We ran r2SCAN+rVV10 on S adsorbed on clean Cu(110), coverage 16.7 nm⁻² (0.72 nm² cell) (remark: a rebuilt layer, which a real surface needn't reach; from a provisional projection) and found that its average ICOHP per intact Cu–Cu back bond before the surface is modified, for a lifted surface Cu that goes on to bind 3 added S is -0.92 eV and its average back-bond ICOHP after modification (intact bonds to Cu only, lifted surface Cu coordinated to 3 added S) is -0.43 eV.